First-principles data

HSE12s gives orthorhombic Al1 As2 B2 P1(100) in Imm2 (3.5 Å film) a valence band maximum below the vacuum level of 6.08 eV.

r2SCAN+SOC predicts that palladium incorporated on the platinum sublattice in cubic La1 Li1 Pt1 Sn1 in F4̄3m (1 in 8) has a substitution energy of 0.32 eV.